Simulation summary

Crystal	Symmetry	System	Method	Result
In4Se5S	Cm, monoclinic	+1.2% uniaxial strain along [010]	rVV10	elastic strain energy 0.858 meV/atom; uniaxial stress (tension positive) 0.845 GPa
ZrTiCo2Cu2In2	P-4m2, tetragonal	+1.6% biaxial strain in the (110) plane, other dimensions held	PET-MAD-S 1.6 (machine-learned potential)	elastic strain energy 6.738 meV/atom; direction-averaged in-plane stress σip (positive for tension) 4.326 GPa
GaAl3N4	P-4m2, tetragonal	-1% biaxial strain in the (100) plane	PBEsol	elastic strain energy 3.043 meV/atom; direction-averaged in-plane stress σip (positive for tension) -4.464 GPa
ScGaN2	R-3m, rhombohedral	+2% uniaxial strain along [0001]	TM	elastic strain energy 4.895 meV/atom; uniaxial stress (tension positive) 7.710 GPa
HfTa2WO10	P4mm, tetragonal	+3.6% shear strain between [110] and [001]	r2SCAN	elastic strain energy 1.092 meV/atom; σ_shear 0.774 GPa
B2 NiAl	Pm-3m	+1% uniaxial strain along [110]	PET-MAD-S 1.6 (machine-learned potential)	elastic strain energy 0.651 meV/atom; uniaxial stress (tension positive) 1.807 GPa
SiC	Cmmm, orthorhombic	-0.8% biaxial strain in the (001) plane	SCAN+rVV10	elastic strain energy 1.801 meV/atom; direction-averaged in-plane stress σip (positive for tension) -2.427 GPa
MgZnO2	P-4m2	+1% biaxial strain in the (001) plane	rigid-ion Morse (force field)	elastic strain energy 0.475 meV/atom; direction-averaged in-plane stress σip (positive for tension) 0.619 GPa
Ga3TeSe2	Cm	+1% biaxial strain in the (001) plane	rVV10	elastic strain energy 1.046 meV/atom; direction-averaged in-plane stress σip (positive for tension) 0.584 GPa
GeSi7	Cm, monoclinic	-2.4% biaxial strain in the (001) plane	PBEsol+SOC	elastic strain energy 13.93 meV/atom; direction-averaged in-plane stress σip (positive for tension) -4.683 GPa
Ag3VTe4	P-43m, cubic	+2% biaxial strain in the (110) plane	AM05	elastic strain energy 2.510 meV/atom; direction-averaged in-plane stress σip (positive for tension) 0.658 GPa
ZrS2	R-3m, rhombohedral	-2% biaxial strain in the (0001) plane	rev-vdW-DF2	elastic strain energy 9.256 meV/atom; direction-averaged in-plane stress σip (positive for tension) -3.345 GPa
InAl2NAs2	P3m1	-0.5% biaxial strain in the (0001) plane	rMS-RPBEl	elastic strain energy 0.648 meV/atom; direction-averaged in-plane stress σip (positive for tension) -0.872 GPa
Li7TaO6	R3, rhombohedral	-1.2% uniaxial strain along [0001]	WC	elastic strain energy 0.548 meV/atom; uniaxial stress (tension positive) -1.560 GPa
SrCa4O5	C2/m, monoclinic	+0.8% biaxial strain in the (001) plane	r2SCAN	elastic strain energy 1.343 meV/atom; direction-averaged in-plane stress σip (positive for tension) 1.829 GPa
VCoGe	P63/mmc, hexagonal	-2.4% biaxial strain in the (0001) plane	PBEsol	elastic strain energy 20.05 meV/atom; direction-averaged in-plane stress σip (positive for tension) -11.08 GPa